DFT results

- zincblende indium nitride, biaxially strained by -2.4% in the (001) plane, cell otherwise fixed: DFT (PBEsol) lowest optical phonon at the zone centre (negative if imaginary) 487.7 cm⁻¹
- PbZrO3 [Pm-3m], at 5 GPa: DFT (PBE) lowest optical phonon at the zone centre (negative if imaginary) -129.8 cm⁻¹
- SnZn$_{3}$O$_{4}$ [P3m1]: DFT (PBEsol) lowest optical phonon at the zone centre (negative if imaginary) 11.93 cm⁻¹
- RbCuTe [P4/nmm], biaxially strained by +1% in the (001) plane, cell otherwise fixed: DFT (PBE) lowest optical phonon at the zone centre (negative if imaginary) -28.74 cm⁻¹
- PbBiO2Cl [Cmcm]: PET-MAD-S 1.6 (machine-learned potential) lowest optical phonon at the zone centre (negative if imaginary) 64.96 cm⁻¹
- cubic perovskite CsCdF3 [Pm-3m], +2.4% shear strain between [001] and [110]: DFT (PBE) lowest optical phonon at the zone centre (negative if imaginary) 69.15 cm⁻¹, mean electronic relative permittivity 2.612, long-wavelength refractive index (mean over directions) 1.616
- HfNb$_{6}$N$_{7}$ [R-3m]: PET-OMat-S (machine-learned potential) lowest optical phonon at the zone centre (negative if imaginary) 64.23 cm⁻¹
- LuBiAl2O6 [P4/mmm], at 7.5 GPa: MACE-MPA-0+D3(BJ) (machine-learned potential) lowest optical phonon at the zone centre (negative if imaginary) -257.7 cm⁻¹
- Heusler VFe$_{2}$Al: DFT (PBE) lowest optical phonon at the zone centre (negative if imaginary) 232.3 cm⁻¹
- ordered In$_{0.5}$Ga$_{0.5}$P [P3m1]: DFT (PBEsol) lowest optical phonon at the zone centre (negative if imaginary) 59.69 cm⁻¹
- lithium bismuthide [P6$_{3}$/mmc], +2.4% strain along the [11-20] axis, no transverse cell relaxation: DFT (PBEsol) lowest optical phonon at the zone centre (negative if imaginary) 37.00 cm⁻¹
- LiRh$_{2}$As [Fm-3m], under an applied pressure of 3 GPa: r2SCAN meta-GGA lowest optical phonon at the zone centre (negative if imaginary) 170.4 cm⁻¹